amorphous InGaZnO4 of low density (5.24 g/cm³), O atom (neighbours Ga at 1.88 Å (which has 4 O), In at 1.99 Å (4 O), Zn at 2.01 Å (4 O)), defect-free, quenched sample 3, 1 eV broadening, energy scale calibrated to ZnO's measured peak by r²SCAN with a full core hole (remark: not checked against measurements; a learned potential made the glass) → X-ray absorption cross-section σ at O K-edge peak 1 of 3 0.38 Mb, O K-edge XAS peak cross-section (peak 2 of 3) 1.05 Mb, O K-edge XANES intensity at the top of peak 3 of 3 (as a cross section) 0.49 Mb